Calculated properties

wurtzite GaP (space group P6_3mc) by LDA -> bulk modulus B 87 GPa; vs experiment: GaP (zincblende, F-43m): bulk modulus 88.7 GPa
GaInB2N4 (space group Cm) by SevenNet-0 (machine-learned potential) -> lowest ω_opt(Γ) (< 0 if imaginary) 106.0 1/cm
AgGaSeTe, two-dimensional (2D) nanosheet, on the lattice of InGaSeTe by GGA-PBEsol (remark: doubtful) -> WF 4.82 eV
Sb2Te (space group P4/nmm) by PBE+D3(BJ) (remark: doubtful) -> unit cell dimension c 12.05 Å